Computed values

Task: estimate the DFT-LDA result for CdZnSn2O6 in R3.
Answer: bulk modulus B 164 GPa

Q: What does PBE+SOC give for HfZrW2Mo2 in Imm2?
A: The average DOS within approximately ±0.2 eV of the Fermi level is 0.499 states/eV per atom.